Calculated properties

| Compound | Case | Method | Isotropic ¹¹B hyperfine coupling a [MHz] | Axial ¹¹B hyperfine coupling b (A∥ = a + 2b) [MHz] | Quadrupole coupling eQVzz/h of ¹¹B [MHz] | Net spin on the atom (in its Voronoi cell) [electrons] |
|---|---|---|---|---|---|---|
| zinc-blende BN | pair made of a N vacancy defect and B-site C, charge +1, spin 1/2, about C3v symmetry, nucleus: B with 4 N at 1.55 to 1.58 Å, 2.46 Å from the atom with the most spin, mean of 3 alike | PBEsol on HSE06 geometries | 16.8 | 2.33 | 0.40 | 0.020 |